First-principles data

At the rev-vdW-DF2 level, Ru(C6H6)(chd) adsorbed on Ru(0001) precovered with 7.5 O per nm² (1.59 nm² cell, chd: 1,3-cyclohexadiene) shows a shortest C–Ru bond length between adsorbate and surface of 2.27 Å, a longest Ru–C bond in the adsorbed species of 2.31 Å and a length of the longest C-C bond within the adsorbed species of 1.54 Å.